Simulation summary

Crystal & Space group & Case & Theory & Remark & ²⁹Si Fermi contact term [MHz] & b(²⁹Si) (A∥ = a + 2b) [MHz] \\
\hline
beta-Si3N4 & P63/m & Y on Si's site, charge +1, spin 1, about Cs symmetry, nucleus: Si with 4 N at 1.70 to 1.78 Å, 1.78 Å from the atom with the most spin & r²SCAN on HSE06 geometries & the isotropic part lacks core polarization & 22.0 & -0.53 \\
α-quartz SiO2 & - & defect pair of a substitutional tin impurity at the silicon site and fluorine in an interstitial position, charge 0, spin 1/2, about C1 symmetry, nucleus: Si with 4 O at 1.60 to 1.62 Å, 3.98 Å from the atom with the most spin & HSE06 & HSE06, which gave the structure, may spread the hole too far; the isotropic part lacks core polarization & 0.82 & -0.19 \\
c-Si & - & defect pair of a substitutional arsenic impurity and a substitutional zinc impurity, charge +1, spin 1, about C3v symmetry, nucleus: Si with 3 Si at 2.33 to 2.35 Å and 1 Zn at 2.44 Å, 2.44 Å from the atom with the most spin, mean of 3 alike & HSE06 & the ground state is unsure; probably depends on the cell's size; the isotropic part lacks core polarization & -27.3 & -13.8 \\
4H-SiC & P63mc & P on Si's site next to a vacancy of C, 4H polytype, charge +2, spin 1/2, on the quasi-cubic site of C and the quasi-cubic site of Si, about C3v symmetry, nucleus: Si with 3 C at 1.85 to 1.86 Å, 3.25 Å from the atom with the most spin, mean of 3 alike & HSE06 & the isotropic part lacks core polarization & -42.3 & -7.31 \\